Simulation summary

orthorhombic Sn2PtPd2 (100) (space group Cmc21, no. 36), 8.6 Å thin film by DFT-LDA → DOS within ~0.2 eV of E_F 0.512 states/eV per atom
orthorhombic RhGdSi (110) (space group Pnma, no. 62), 3.7 Å thin film by HSE06 hybrid DFT → net spin moment 2.4 μB/atom
Na2TlFeO4 (space group P2/m), Al substituting for Tl, 1 in 4 by r2SCAN+rVV10 → net spin magnetic moment per cell 0.000 μ_B, largest local magnetic moment (spin contribution) 4.043 μ_B
orthorhombic Au2Ca2Ba (space group Cmc21, no. 36) by r2SCAN+SOC → DOS within ~0.4 eV of E_F 0.657 states/eV per atom